With r2SCAN, we obtain for Ba₃O₂(O₂) (C2/m, no. 12) a calculated Eg (direct) of 2.63 eV.